DFT results

crystal  symmetry  system  functional  remark  substitution energy [eV]
Ga5Al3AsSb7  Pmm2  Si-on-Al substitution (site 2 of 3), sublattice concentration 1/6  PBEsol  doubtful  0.83
CdClI  -  F substituting for Cl in a sheet, 1 in 12  PET-MAD-S 1.6 (machine-learned potential)  -  -1.47
Ca2AgZn3Sn4  C222  Pb substituting for Sn (site 2 of 3), 1 in 12  r2SCAN-L  doubtful: it includes the strain energy of another functional's geometry  0.22
Mg5Ag5Zn2  C2/m  Ga-on-Zn substitution, sublattice concentration 1/6  SOGGA11  -  -0.19